{"formula": "polar orthorhombic (Pca21) Hf₀.₅Zr₀.₅O₂ with Sr on 3.12% of the cation sites and compensating vacancies on 1.56% of the O sites", "case": "fully relaxed, single Zr₁₆Hf₁₅SrO₆₃ SQS", "xc": "HSE06", "remark": "not checked against measurements", "B_VRH [GPa]": 205, "polycrystalline shear modulus in the Hill approximation [GPa]": 105}
{"formula": "NaPb₃", "sg": "Pm3̄m, cubic", "case": "r2SCAN-relaxed structure", "xc": "r2SCAN + spin-orbit coupling", "Sharvin conductance per unit area through the (001) plane [×10¹⁵ S/m²]": 0.531, "Sharvin conductance per unit area through the (110) plane [×10¹⁵ S/m²]": 0.556, "Sharvin conductance per unit area through the (111) plane [×10¹⁵ S/m²]": 0.544}
{"formula": "aqueous cleavage of the Si-O bond of Si(OSi(OH)3)2F-OSi(OH)3 (a cluster model of SiO2) by water (helped by H3PO4)", "case": "explicit solvation by 3 further H2O, 1 mol dm⁻³ etchant, by an associative mechanism", "xc": "ωB97M-V/SMD//B3LYP-D4", "remark": "this method missed its lab check", "Gibbs free energy of the reactant complex relative to the separated reactants at 25 °C [kJ/mol]": 11.2, "relative Gibbs energy of intermediate 1 (adduct, 25 °C, separated reactants = 0) [kJ/mol]": 53.5, "Gibbs energy ΔG of the 2nd intermediate (addition complex) relative to the infinitely separated reactants at 25 °C [kJ/mol]": 66.7, "Gibbs energy of the third reaction intermediate (adduct) minus the summed Gibbs energies of the individual reactants at 25 °C [kJ/mol]": 57.9, "fourth transition-state free energy with respect to infinitely separated reactants (silicon–oxygen bond cleavage, 25 °C) [kJ/mol]": 57.9, "G(product complex) − G(separated reactants) at 25 °C [kJ/mol]": 42.4}
{"formula": "cubic TaN(100) + 20.8 Cl/nm² (adsorbed on the bare surface)", "case": "reaction 1/2 Cl2(g) → Cl(surface), surface unit cell of 0.77 nm²", "xc": "rev-vdW-DF2//r2SCAN+rVV10", "remark": "not checked against measurements; a rebuilt layer, which a real surface needn't reach; r2SCAN+rVV10's magnetism here may be an artefact; the slab may be too thin; the starting surface has a lower form", "mean reaction energy between zero coverage and this coverage [eV]": -2.10, "mean differential reaction energy over the coverage step from 15.6 per nm² to this coverage [eV]": -1.94}
{"formula": "gaseous AuF", "case": "name: gold monofluoride", "xc": "binary-encounter-Bethe (BEB) theory on Hartree-Fock orbitals with an ωB97M-V threshold", "remark": "not checked against measurements; its ionization threshold is unsure; Hartree-Fock's electronic state may differ from DFT's", "electron-impact TICS at 100 eV [Å²]": 6.83, "electron-impact TICS at 200 eV [Å²]": 5.93, "electron-impact TICS at 500 eV [Å²]": 3.77, "electron-impact TICS at 1000 eV [Å²]": 2.37}
{"formula": "InGaZnO₄ in the R3m structure with 11.1% Sb occupancy of the Zn positions (dopant density 1.4×10²¹ cm⁻³)", "case": "Ga/Zn layer-ordered crystal, periodic neutral dopants, pristine r2SCAN cell, no SOC", "xc": "TASK on r2SCAN geometries", "remark": "not checked against measurements", "Fermi energy measured from the bottom of the conduction band [eV]": 0.915}
{"formula": "D022 Al₃Ta", "sg": "I4/mmm, tetragonal", "case": "tetragonal D0_22-ordered, space group I4/mmm (No. 139)", "xc": "r2SCAN + spin-orbit coupling", "remark": "not checked against measurements", "Sharvin conductance per unit area through the (001) plane [×10¹⁵ S/m²]": 0.0918, "Sharvin conductance per unit area through the (100) plane [×10¹⁵ S/m²]": 0.0958, "Sharvin conductance per unit area through the (110) plane [×10¹⁵ S/m²]": 0.0927, "Sharvin conductance per unit area through the (101) plane [×10¹⁵ S/m²]": 0.0989, "Sharvin conductance per unit area through the (111) plane [×10¹⁵ S/m²]": 0.0953, "⟨G/A⟩ in the ballistic limit, averaged over all plane normals [×10¹⁵ S/m²]": 0.0981}
{"formula": "gas-phase ligand exchange Cu(hfac)(vtms) + AlH3 → CuH(vtms) + AlH2(hfac)", "case": "hfac: hexafluoroacetylacetonate, vtms: vinyltrimethylsilane, SiC5H12", "xc": "PBE0-D3(BJ)//ωB97X-D3(BJ)", "remark": "not checked against measurements", "ΔH_r(T = 298 K) [kJ/mol]": -62.7}